First-principles data

| Compound | Symmetry | System | lab value | Method | Specific surface energy [J/m²] |
|---|---|---|---|---|---|
| orthorhombic CoFe2 | No. 69 | (010) slab, 6.0 Å thick | - | MEAM (force field) | 2.28 |
| Ta | Im-3m | (001) surface, 10.0 Å film | Ta (bcc, Im-3m): mean surface energy = 2.8 J/m² | PET-OMat-S (machine-learned potential) | 2.50 |